First-principles data

AgZrBr6 in C2/m / HSE06 / sizes of the largest moments within atomic spheres (Ag) 0.30 μB / sizes of the largest moments within atomic spheres (Br) 0.13 μB